| compound | space group | system | functional | net atomic charge of Ta from Bader analysis, defect charge state +5 [e] | net atomic charge of Ta from Bader analysis, defect charge state +4 [e] | net atomic charge of Ta from Bader analysis, defect charge state +2 [e] | net atomic charge of Ta from Bader analysis, defect charge state +1 [e] |
|---|---|---|---|---|---|---|---|
| HfZrO<sub>4</sub> (HZO) | P-1, no. 2 | interstitial Ta, alloy with ordered site occupancies | r²SCAN | 2.84 | 2.58 | 1.97 | 1.69 |